wolframite-type NiMoO4, Ti dopant on a Mo site, 1 in 8 / LDA (remark: not the ground state) / calculated highest occupied to lowest unoccupied eigenvalue gap: 0.000 eV
cubic RhBiS (space group P213), Ni dopant on a Rh site, 25% Ni / AM05 / calculated highest occupied to lowest unoccupied eigenvalue gap: 0.000 eV
NaMgCuF6 (space group P312), neutral F vacancy, 27-atom cell / HSE / calculated highest occupied to lowest unoccupied eigenvalue gap: 2.078 eV / net spin magnetisation per cell: 5 Bohr magnetons / maximum atom-resolved spin moment: 1.296 Bohr magnetons
Ta3Al2C (space group P4132), B substituting for C, 1 in 4 / r²SCAN / calculated highest occupied to lowest unoccupied eigenvalue gap: 0.000 eV